Computed values

With SevenNet-l3i5 (machine-learned potential), we obtain for ordered In0.5Al0.5Te (space group Cm, monoclinic) (-1.5% uniaxial strain parallel to [100]) an E_strained − E_unstrained of 0.773 meV per atom and an applied uniaxial stress (σ > 0 for tension) of -0.496 GPa.
Calculations on ordered Sn0.6Si0.4 (space group R3m, rhombohedral) (+1.6% uniaxial strain parallel to [11-20]) with PBEsol yield an E_strained − E_unstrained of 1.877 meV per atom and an applied uniaxial stress (σ > 0 for tension) of 1.314 GPa.
Calculations on pyrite-type PbO2 (+4.5% axial strain along [001] at fixed cross-section) with r²SCAN yield an E_strained − E_unstrained of 16.24 meV per atom and an applied uniaxial stress (σ > 0 for tension) of 8.945 GPa.
With PBEsol, we obtain for Ag1 Hf1 S4 Sc1 (space group Imma, orthorhombic) (-3% uniaxial strain parallel to [010]) an E_strained − E_unstrained of 3.978 meV per atom and an applied uniaxial stress (σ > 0 for tension) of -1.982 GPa.
Calculations on Ba1 Cu1 La1 S2 Se1 (space group Cmcm, orthorhombic) (under biaxial strain of -1.5% in the (100) plane) with r²SCAN yield an E_strained − E_unstrained of 3.588 meV per atom and a mean in-plane stress (negative in compression) of -1.384 GPa.
With N12, we obtain for SnGe2C3Si2 (space group P1) (+2.4% biaxial strain in the (001) plane) an E_strained − E_unstrained of 11.80 meV per atom and a mean in-plane stress (negative in compression) of 5.601 GPa.
Calculations on ordered Cd0.2Zn0.8S0.4Se0.6 (space group R3m, rhombohedral) (under biaxial strain of +1.2% in the (0001) plane) with Stillinger-Weber (force field) yield an E_strained − E_unstrained of 2.574 meV per atom and a mean in-plane stress (negative in compression) of 1.528 GPa.
With Tersoff (force field), we obtain for ordered Ge0.875Si0.125 (space group Cm, monoclinic) (+2.25% uniaxial strain parallel to [100]) an E_strained − E_unstrained of 5.214 meV per atom and an applied uniaxial stress (σ > 0 for tension) of 3.325 GPa.
With PET-MAD-S 1.6 (machine-learned potential), we obtain for Chevrel-phase Mo3Te4 (under biaxial strain of -1.6% in the (11-20) plane) an E_strained − E_unstrained of 2.264 meV per atom and a mean in-plane stress (negative in compression) of -0.909 GPa.
Calculations on Fe2 Ni3 Pt2 (space group Cmmm, orthorhombic) (-0.5% uniaxial strain parallel to [100]) with EAM (force field) yield an E_strained − E_unstrained of 0.160 meV per atom and an applied uniaxial stress (σ > 0 for tension) of -0.863 GPa.
Calculations on Cd1 I3 Na1 (space group R-3, rhombohedral) (under biaxial strain of +2% in the (0001) plane) with PET-OMat-S (machine-learned potential) yield an E_strained − E_unstrained of 2.699 meV per atom and a mean in-plane stress (negative in compression) of 0.566 GPa.
With MACE-MPA-0+D3(BJ) (machine-learned potential), we obtain for InGa3Al4N2P6 (space group Cm) (+3.6% shear strain between [100] and [010]) an E_strained − E_unstrained of 2.281 meV per atom and a shearing stress (τ) of 1.095 GPa.
Calculations on Ga2 N6 Na3 Sc3 (space group P-6, hexagonal) (under biaxial strain of +0.8% in the (0001) plane) with PBEsol yield an E_strained − E_unstrained of 0.785 meV per atom and a mean in-plane stress (negative in compression) of 1.314 GPa.
With PET-OMAD-S (machine-learned potential), we obtain for Ag1 Na1 S4 Sn1 Zn1 (space group I-4, tetragonal) (under biaxial strain of +1% in the (100) plane) an E_strained − E_unstrained of 0.594 meV per atom and a mean in-plane stress (negative in compression) of 0.408 GPa.
Calculations on rutile MgF2 (space group P42/mnm) (+1% biaxial strain in the (110) plane) with LDA yield an E_strained − E_unstrained of 1.933 meV per atom and a mean in-plane stress (negative in compression) of 2.597 GPa.
Calculations on As4 Cs1 N3 O6 (space group P6/mmm, hexagonal) (under +5.4% shear between [1-100] and [11-20]) with GAM yield an E_strained − E_unstrained of 6.136 meV per atom and a shearing stress (τ) of 1.924 GPa.
Calculations on Ti2ZnN MAX phase (under +1.12% shear between [0001] and [11-20]) with SevenNet-0 (machine-learned potential) yield an E_strained − E_unstrained of 0.274 meV per atom and a shearing stress (τ) of 0.599 GPa.
With PET-OMAD-S (machine-learned potential), we obtain for ordered Zr0.5Ti0.5Si2 (space group P-1, triclinic) (under +1.5% shear between [100] and [010]) an E_strained − E_unstrained of 0.755 meV per atom and a shearing stress (τ) of 1.048 GPa.
With r²SCAN+SOC, we obtain for BaZnSb2 (space group P4/nmm) (+2.4% biaxial strain in the (001) plane) an E_strained − E_unstrained of 9.130 meV per atom and a mean in-plane stress (negative in compression) of 1.951 GPa.
With SevenNet-0 (machine-learned potential), we obtain for Ru2Ir3Co (space group Amm2) (+1% uniaxial strain along [100]) an E_strained − E_unstrained of 1.066 meV per atom and an applied uniaxial stress (σ > 0 for tension) of 2.427 GPa.
Calculations on FeCo4Ni2 (space group R3m) (-1.5% biaxial strain in the (0001) plane) with SevenNet-0 (machine-learned potential) yield an E_strained − E_unstrained of 6.510 meV per atom and a mean in-plane stress (negative in compression) of -7.325 GPa.
Calculations on Cu2 Ga4 Pd2 Y3 (space group Cm, monoclinic) (under biaxial strain of +3% in the (001) plane) with SevenNet-0 (machine-learned potential) yield an E_strained − E_unstrained of 7.265 meV per atom and a mean in-plane stress (negative in compression) of 2.102 GPa.
With GFN1-xTB (tight binding), we obtain for ordered MoS0.5Se1.5 (space group P3m1, trigonal) (under biaxial strain of +1.5% in the (0001) plane) (remark: doubtful: it relaxed to a cell whose proportions differ from the given one's by over 8%) an E_strained − E_unstrained of 4.240 meV per atom and a mean in-plane stress (negative in compression) of 2.285 GPa.
Calculations on Fe6 In1 Sb1 (space group P4/mmm, tetragonal) (under biaxial strain of +3.6% in the (001) plane) with HSE12 (remark: doubtful) yield an E_strained − E_unstrained of 8.460 meV per atom and a mean in-plane stress (negative in compression) of 2.310 GPa.
Calculations on Ge1 Ni3 Pd3 Si5 (space group P4mm, tetragonal) (-3.6% axial strain along [110] at fixed cross-section) with SevenNet-l3i5 (machine-learned potential) (remark: doubtful: it relaxed to a cell whose proportions differ from the given one's by over 8%) yield an E_strained − E_unstrained of 14.38 meV per atom and an applied uniaxial stress (σ > 0 for tension) of -10.46 GPa.
Calculations on Ti5Co6Ni (space group Immm) (+2.25% shear strain between [010] and [100]) with EAM (force field) (remark: doubtful: it relaxed to a cell whose proportions differ from the given one's by over 8%) yield an E_strained − E_unstrained of 2.085 meV per atom and a shearing stress (τ) of 2.174 GPa.
With PBEsol, we obtain for Y3Ni2Ag3 (space group P-62m) (+2% biaxial strain in the (0001) plane) an E_strained − E_unstrained of 6.542 meV per atom and a mean in-plane stress (negative in compression) of 2.403 GPa.
Calculations on Al10 Mg1 O16 (space group R3m, rhombohedral) (+0.8% uniaxial strain parallel to [1-100]) with rigid-ion Morse (force field) yield an E_strained − E_unstrained of 0.497 meV per atom and an applied uniaxial stress (σ > 0 for tension) of 2.217 GPa.
Calculations on LaYO2Te (space group I4mm) (-1.6% biaxial strain in the (001) plane) with SevenNet-0 (machine-learned potential) yield an E_strained − E_unstrained of 5.110 meV per atom and a mean in-plane stress (negative in compression) of -2.438 GPa.
Calculations on Mg2 Pb5 Se2 Te5 (space group R3m, rhombohedral) (under biaxial strain of +1.5% in the (0001) plane) with GFN1-xTB (tight binding) yield an E_strained − E_unstrained of 2.833 meV per atom and a mean in-plane stress (negative in compression) of 1.140 GPa.
With optPBE-vdW, we obtain for Ag1 O5 Se2 (space group C2/c, monoclinic) (under biaxial strain of -1.5% in the (001) plane) an E_strained − E_unstrained of 1.392 meV per atom and a mean in-plane stress (negative in compression) of -0.752 GPa.
With MACE-MPA-0 (machine-learned potential), we obtain for Y4Si5Ge (space group C2/m) (-1% uniaxial strain along [001]) an E_strained − E_unstrained of 0.731 meV per atom and an applied uniaxial stress (σ > 0 for tension) of -1.150 GPa.